Calculated properties

orthorhombic AgCdAlTe3 in C222, No. 21, carriers: holes, per-atom: 0.1 | DFT (r2SCAN) | SC transition temperature (r2SCAN, hole-doped, 0.1 h⁺/atom): 0.0 K | r2SCAN-based critical temperature for superconductivity in anisotropic theory under p-type doping of 0.1 holes per atom: 0.1 K | electron-phonon coupling strength calculated with r2SCAN at a hole concentration of 0.1 per atom: 0.34 | logarithmic average phonon frequency ω_log at 0.1 holes per atom in r2SCAN: 7.4 meV
triclinic Ag2HgSnTeSe3 in P1, No. 1, carriers: holes, per-atom: 0.1 | DFT (r2SCAN) | SC transition temperature (r2SCAN, hole-doped, 0.1 h⁺/atom): 0.2 K | r2SCAN-based critical temperature for superconductivity in anisotropic theory under p-type doping of 0.1 holes per atom: 0.2 K | electron-phonon coupling strength calculated with r2SCAN at a hole concentration of 0.1 per atom: 0.39 | logarithmic average phonon frequency ω_log at 0.1 holes per atom in r2SCAN: 6.0 meV
Mg2ZnTe3 in Cmc21, carriers: holes, per-atom: 0.1 | DFT (r2SCAN) | SC transition temperature (r2SCAN, hole-doped, 0.1 h⁺/atom): 0.3 K | r2SCAN-based critical temperature for superconductivity in anisotropic theory under p-type doping of 0.1 holes per atom: 0.3 K | electron-phonon coupling strength calculated with r2SCAN at a hole concentration of 0.1 per atom: 0.45 | logarithmic average phonon frequency ω_log at 0.1 holes per atom in r2SCAN: 5.7 meV
orthorhombic ordered In0.5Ga0.5As0.5P0.5 in I212121, No. 24, carriers: holes, per-atom: 0.1 | DFT (r2SCAN) | SC transition temperature (r2SCAN, hole-doped, 0.1 h⁺/atom): 0.1 K | r2SCAN-based critical temperature for superconductivity in anisotropic theory under p-type doping of 0.1 holes per atom: 0.1 K | electron-phonon coupling strength calculated with r2SCAN at a hole concentration of 0.1 per atom: 0.32 | logarithmic average phonon frequency ω_log at 0.1 holes per atom in r2SCAN: 15.0 meV
orthorhombic Cd2ZnS3 in Cmc21, No. 36, carriers: holes, per-atom: 0.1 | DFT (r2SCAN) | SC transition temperature (r2SCAN, hole-doped, 0.1 h⁺/atom): 0.0 K | r2SCAN-based critical temperature for superconductivity in anisotropic theory under p-type doping of 0.1 holes per atom: 0.0 K | electron-phonon coupling strength calculated with r2SCAN at a hole concentration of 0.1 per atom: 0.20 | logarithmic average phonon frequency ω_log at 0.1 holes per atom in r2SCAN: 8.2 meV
tetragonal Ag2HgGeSe4 in I-4, No. 82, carriers: holes, per-atom: 0.1 | DFT (r2SCAN) | SC transition temperature (r2SCAN, hole-doped, 0.1 h⁺/atom): 1.1 K | r2SCAN-based critical temperature for superconductivity in anisotropic theory under p-type doping of 0.1 holes per atom: 1.2 K | electron-phonon coupling strength calculated with r2SCAN at a hole concentration of 0.1 per atom: 0.56 | logarithmic average phonon frequency ω_log at 0.1 holes per atom in r2SCAN: 6.3 meV
Ga4SnSb2Se in I-4, carriers: holes, per-atom: 0.1 | DFT (r2SCAN) | SC transition temperature (r2SCAN, hole-doped, 0.1 h⁺/atom): 4.1 K | r2SCAN-based critical temperature for superconductivity in anisotropic theory under p-type doping of 0.1 holes per atom: 4.4 K | electron-phonon coupling strength calculated with r2SCAN at a hole concentration of 0.1 per atom: 0.73 | logarithmic average phonon frequency ω_log at 0.1 holes per atom in r2SCAN: 10.2 meV
tetragonal LiIn2PS2 in I-4m2, No. 119, carriers: holes, per-atom: 0.1 | DFT (r2SCAN) | SC transition temperature (r2SCAN, hole-doped, 0.1 h⁺/atom): 0.2 K | r2SCAN-based critical temperature for superconductivity in anisotropic theory under p-type doping of 0.1 holes per atom: 0.2 K | electron-phonon coupling strength calculated with r2SCAN at a hole concentration of 0.1 per atom: 0.36 | logarithmic average phonon frequency ω_log at 0.1 holes per atom in r2SCAN: 10.7 meV
Ag2BeSnTe4 in I-4, carriers: holes, per-atom: 0.1 | DFT (r2SCAN) | SC transition temperature (r2SCAN, hole-doped, 0.1 h⁺/atom): 1.4 K | r2SCAN-based critical temperature for superconductivity in anisotropic theory under p-type doping of 0.1 holes per atom: 1.6 K | electron-phonon coupling strength calculated with r2SCAN at a hole concentration of 0.1 per atom: 0.56 | logarithmic average phonon frequency ω_log at 0.1 holes per atom in r2SCAN: 7.9 meV
orthorhombic SrCuScTe3 in Cmcm, No. 63, carriers: holes, per-atom: 0.1 | DFT (r2SCAN) | SC transition temperature (r2SCAN, hole-doped, 0.1 h⁺/atom): 0.0 K | r2SCAN-based critical temperature for superconductivity in anisotropic theory under p-type doping of 0.1 holes per atom: 0.0 K | electron-phonon coupling strength calculated with r2SCAN at a hole concentration of 0.1 per atom: 0.23 | logarithmic average phonon frequency ω_log at 0.1 holes per atom in r2SCAN: 8.8 meV
Ca2Sb2Te5 in P-3m1, carriers: holes, per-atom: 0.1 | DFT (r2SCAN) | SC transition temperature (r2SCAN, hole-doped, 0.1 h⁺/atom): 0.8 K | r2SCAN-based critical temperature for superconductivity in anisotropic theory under p-type doping of 0.1 holes per atom: 0.9 K | electron-phonon coupling strength calculated with r2SCAN at a hole concentration of 0.1 per atom: 0.50 | logarithmic average phonon frequency ω_log at 0.1 holes per atom in r2SCAN: 6.9 meV
tetragonal Ag2BeSnSe4 in I-4, No. 82, carriers: holes, per-atom: 0.1 | DFT (r2SCAN) | SC transition temperature (r2SCAN, hole-doped, 0.1 h⁺/atom): 0.5 K | r2SCAN-based critical temperature for superconductivity in anisotropic theory under p-type doping of 0.1 holes per atom: 0.7 K | electron-phonon coupling strength calculated with r2SCAN at a hole concentration of 0.1 per atom: 0.43 | logarithmic average phonon frequency ω_log at 0.1 holes per atom in r2SCAN: 9.9 meV
orthorhombic Cu2ZnIn2S5 in C2221, No. 20, carriers: holes, per-atom: 0.1 | DFT (r2SCAN) | SC transition temperature (r2SCAN, hole-doped, 0.1 h⁺/atom): 0.0 K | r2SCAN-based critical temperature for superconductivity in anisotropic theory under p-type doping of 0.1 holes per atom: 0.0 K | electron-phonon coupling strength calculated with r2SCAN at a hole concentration of 0.1 per atom: 0.18 | logarithmic average phonon frequency ω_log at 0.1 holes per atom in r2SCAN: 13.1 meV
rhombohedral ScInS3 in R3m, No. 160, carriers: holes, per-atom: 0.1 | DFT (r2SCAN) | SC transition temperature (r2SCAN, hole-doped, 0.1 h⁺/atom): 0.0 K | r2SCAN-based critical temperature for superconductivity in anisotropic theory under p-type doping of 0.1 holes per atom: 0.0 K | electron-phonon coupling strength calculated with r2SCAN at a hole concentration of 0.1 per atom: 0.29 | logarithmic average phonon frequency ω_log at 0.1 holes per atom in r2SCAN: 12.2 meV